DFT results

At the r2SCAN+U level, CrVO4-type GaPO4 [Cmcm] shows a formation enthalpy of -2.38 eV/atom. When GaPO4 (trigonal, P3121) is measured, the formation enthalpy is -1413 kJ/mol. According to DFT (r2SCAN), Nb4CoP [P4/mcc] has a calculated energy gap of 0.00 eV. According to r2SCAN+U, Cu6CrO8 [Fm-3m] has a volume per atom of 12.3 Å3/atom. At the r2SCAN+rVV10 level, the (210) surface of SrPtGe [P213] shows an E_surf of 1.21 J/m². At the DFT (r2SCAN) level, a (331)-oriented Y2Co2O7 surface [Fd-3m] (remark: may be polar) shows an E_surf of 1.30 J/m². According to Boltzmann equation in r2SCAN+rVV10, with Zn's mass set to 112.4, chalcopyrite ZnSiSb2 (temperature: 300, mass of: Zn, mass: 112.4) has an orientation-averaged phonon thermal conductivity at 300 K from the Boltzmann transport equation using r²SCAN and a modified mass for one element of 12.27 W/(m·K), a largest principal value of the r2SCAN BTE lattice thermal conductivity tensor at 300 K with the mass of one element artificially altered of 12.55 W/(m·K), a lowest directional κ_L at 300 K (r2SCAN, phonon BTE, mass of one element altered) of 11.71 W/(m·K), a κ_lat anisotropy ratio (max/min) at 300 K from the r2SCAN phonon BTE with mass substitution on a single element of 1.07, a mean phonon thermal conductivity of the isotopically pure crystal at 300 K from the Boltzmann transport equation in r2SCAN, with the mass of one element altered of 12.73 W/(m·K) and an average phonon linewidth-to-frequency ratio at 300 K from the r2SCAN Boltzmann transport equation with the mass of one element modified of 0.60 %. According to Boltzmann equation in r2SCAN, Ag2GaAlSe2S2 [C2] has a wave-like tunneling fraction of the lattice thermal conductivity at 300 K from the Boltzmann transport equation with r2SCAN of 20.78 %, a κ_L anisotropy (max/min) at 300 K from the r²SCAN phonon BTE of 1.43, a minimum over directions of the lattice thermal conductivity κ_l at 300 K from r2SCAN Boltzmann transport of 0.52 W/(m·K), a mean relative phonon linewidth at 300 K (BTE, r2SCAN) of 5.19 % and a lattice thermal conductivity (κ_xx + κ_yy + κ_zz)/3 at 300 K (r2SCAN, BTE) of 0.61 W/(m·K). At the Boltzmann equation in r2SCAN+rVV10 level, zinc-blende ZnS [F-43m] shows a wave-like tunneling fraction of the lattice thermal conductivity at 300 K from the Boltzmann transport equation with r2SCAN of 1.15 %, a κ_L anisotropy (max/min) at 300 K from the r²SCAN phonon BTE of 1.00, a minimum over directions of the lattice thermal conductivity κ_l at 300 K from r2SCAN Boltzmann transport of 38.64 W/(m·K), a mean relative phonon linewidth at 300 K (BTE, r2SCAN) of 1.53 % and a lattice thermal conductivity (κ_xx + κ_yy + κ_zz)/3 at 300 K (r2SCAN, BTE) of 38.64 W/(m·K). In experiments on it, the thermal conductivity is 26.6 W/(m K) (cubic, single crystal, 298 K).